Lu3Sc3V6Ge5Si [Imm2]; r2SCAN; modulus of rigidity 61 GPa; modulus of elasticity in tension 152 GPa
AgAlTi2O6 [C2/m]; r2SCAN; average volume per atom 11 Å^3/atom
As₄SiV₄ [P4/mmm, no. 123]; r2SCAN+rVV10; largest atom-resolved magnetic moment 1.39 μB; μ_0M_s 0.00 T; spin polarization ratio at the Fermi energy (absolute value) 0.00 %
MoNi₂S₅ [P2₁/m, no. 11]; r2SCAN+rVV10; theoretical density 4.75 g/cm³; signed distance to the hull of all other phases (positive above) 87 meV per atom; atomisation energy per atom 4.49 eV atom⁻¹; N(E_F) 0.30 per eV per atom
Ca₃MoO₆ [R3̄, no. 148]; r2SCAN; theoretical density 3.76 g/cm³; signed distance to the hull of all other phases (positive above) -4 meV per atom; atomisation energy per atom 5.83 eV atom⁻¹
Co₃Pt [Pmmn, no. 59]; r2SCAN; largest atom-resolved magnetic moment 2.05 μB; μ_0M_s 1.46 T; spin polarization ratio at the Fermi energy (absolute value) 51 %; energetic preference for ferromagnetism over the lowest-lying alternative ordering 112 meV per magnetic atom [lab value: Co3Pt (phase not stated): saturation magnetisation 1.382 T]
LaO₆Pd₂V [P1̄, no. 2]; r2SCAN; E_f -2.1 eV atom⁻¹
Cu₃O₄Sn [Pnnm, no. 58]; r2SCAN+rVV10; largest atom-resolved magnetic moment 0.63 μB; μ_0M_s 0.00 T; energetic preference for ferromagnetism over the lowest-lying alternative ordering -9 meV per magnetic atom